Calculated properties

compound & case & method & q_Bader(ads) [e] & ΔWF on adsorption [eV] & highest-frequency harmonic mode of the adsorbate [1/cm] \\
\hline
atomic F coadsorbed with 23.2 preadsorbed B atoms per nm² on Mo(110) & cell cross-section 1.12 nm^2 & rev-vdW-DF2 & -0.82 & 0.07 & 709 \\